{"compound": "SSeZr", "space_group": "Pnma", "method": "HSE12s", "theoretical electronic band gap [eV]": 0.23, "experimental value": "SSeZr (P-3m1): band gap = 1.46 eV (single crystal, n-type, approximate)"}